HSE12s run on Al2 Bi1 In8 P8 Sb1 (Pm) finished: theoretical band gap = 0.57 eV
HSE06 run on In7 La4 Li2 Mg1 Pt2 (P1) finished: theoretical band gap = 0.00 eV
PBEsol run on ordered WS1.5Te0.5, 2D sheet finished: theoretical band gap = 1.62 eV
r²SCAN run on Ag1 Cl2 F4 Fr1 Sn1 (C2), ε_biax = +1.6% in the (001) plane finished: theoretical band gap = 3.08 eV